Calculated properties

compound & space group & functional & theoretical E_gap [eV] \\
\hline
CaPdAuSi2 & F222 & PBE & 0.00 \\
Hg3ZnS2Te2 & Cm & PBEsol & 0.00 \\
CoIrSi2 & Pmn21 & PBE+rVV10L & 0.00 \\
BaSrZrTiO6 & F-43m & LDA & 2.36 \\